We ran PBEsol on ordered CdSe₀.₅Te₀.₅ (R3̄m, rhombohedral) and found that its atomic volume is 24.4 Å³/atom.
We ran PBEsol on bismuth oxide (R3̄c, rhombohedral) (at the lattice parameters of Tl₂O₃) and found that its theoretical band gap is 1.55 eV. When Bi2O3 (phase not stated) is measured, the band gap is 2.8 eV (n-type electrode).